With r2SCAN+rVV10, we obtain for C4H5EuN2O7S [P21/c, #14] a plasma frequency of 0.26 eV, a vF,rms of 0.50 ×10⁵ m/s, a figure of merit ρ0λ of 531 ×10⁻¹⁶ Ω m², a plasma frequency along the direction where it is lowest of 0.05 eV, a largest principal value of ωp of 0.38 eV and an electrical resistivity times electron mean free path (ρ·λ) for transport along the best axis of 277 ×10⁻¹⁶ Ω m².
Calculations on AuBa4 [Cm, #8] with DFT (r2SCAN) yield a plasma frequency of 1.78 eV, a vF,rms of 2.81 ×10⁵ m/s, a figure of merit ρ0λ of 46.8 ×10⁻¹⁶ Ω m², a plasma frequency along the direction where it is lowest of 1.41 eV, a largest principal value of ωp of 2.10 eV and an electrical resistivity times electron mean free path (ρ·λ) for transport along the best axis of 33.9 ×10⁻¹⁶ Ω m².